{"formula": "brownmillerite dicalcium aluminate", "case": "Ag_{Ca}, substitution level 1/8", "xc": "AM05", "net spin moment of the cell [μB]": 1, "largest spin moment on one atom [μB]": 0.352}
{"formula": "γ-tungsten(VI) oxide", "case": "In_{W} (site 2 of 2), substitution level 1/8", "xc": "PBEsol", "substitution energy [eV]": 9.04}
{"formula": "Sn₄AuPd₂ (110) surface", "sg": "C2/m", "case": "film 7.5 angstroms in thickness", "xc": "vdW-DF-cx", "work function [eV]": 4.25}
{"formula": "Yb4Ni8Sn3Pb", "sg": "P4/mmm", "xc": "r²SCAN", "remark": "doubtful: the average over energy may be far from the value at the Fermi level itself, and can even change the other way", "density of states within about 0.4 eV of the Fermi level [states/eV per atom]": 3.636}